HfSnSe4 [C2/m], +3.6% biaxial strain in the (100) plane
functional: LDA
theoretical bandgap energy: 0.00 eV

TaNbO5 [Pm], +2% biaxial strain in the (001) plane
functional: LDA
theoretical bandgap energy: 1.44 eV

Sr₂Pd₂In [C2/c]
functional: r2SCAN+rVV10
theoretical bandgap energy: 0.00 eV

CoCuAl₂ [P4/mmm]
functional: PW91
D(E) averaged from about 0.2 eV below to about 0.2 eV above E_F: 0.376 states/eV per atom
mean Fermi speed: 5.668 10⁵ m/s
electron spin polarization in an energy window around E_F: 1.97 %
maximum site-projected spin moment: 0.503 μ_B

magnesium tin nitride (MgSnN₂) [R3m]
functional: PBE+D3
polycrystalline shear modulus in the Voigt-Reuss-Hill approximation: 48.66 GPa
isotropic Young's modulus in the Voigt–Reuss–Hill (VRH) scheme: 127.1 GPa
C11: 197.4 GPa
C12: 80.04 GPa
C13: 51.65 GPa
C33: 220.5 GPa

ScBi₂AlO₆ [Imm2]
functional: MACE-MPA-0 (machine-learned potential)
E_form: -2.26 eV/atom

divanadium nitride (V₂N) [I4₁/amd], constrained to the Mo₂N lattice
functional: PBEsol
average nearest-neighbour interatomic distance: 1.915 Å
⟨d_NN⟩ (V site, 3-fold coordination): 2.045 Å

ZnCdGaSc₃O₈ [R3m]
functional: PBEsol
K_0: 159 GPa

CoNi₂Sn₆ [I4/mmm]
functional: WC+SOC
D(E) averaged from about 0.2 eV below to about 0.2 eV above E_F: 0.440 states/eV per atom

Tl₃NbSe₄ [I4̄3m], -2% isotropic strain within the (110) plane
functional: PBE
E_strained − E_unstrained: 2.310 meV per atom
direction-averaged in-plane stress σ_ip (positive for tension): -0.556 GPa

Hf₂ZrSe₆ [P3̄m1], (0001) biaxial strain, ε_∥ = +1.6%, ε_⊥ = 0
functional: PBE+D3(BJ)
remark: without LO-TO splitting
top zone-centre optical mode: 252 1/cm

InAlO₃ [Pm3̄m]
functional: LDA (VWN)
theoretical bandgap energy: 0.00 eV

InTeI [P21/c], on the lattice of AuTeI
functional: HSE06@PBE
theoretical bandgap energy: 1.32 eV

SrBiNO₂ [I4/mcm]
functional: MACE-MPA-0 (machine-learned potential)
E_form: -1.10 eV/atom

Ti₂CN [P4/mmm], +1% isotropic strain within the (100) plane
functional: PET-OMat-S (machine-learned potential)
average volume per atom: 10.0 Å³ per atom

Pr₃Fe₄Ge₄ [I4̄2m]
functional: PBE
E_form: -0.44 eV/atom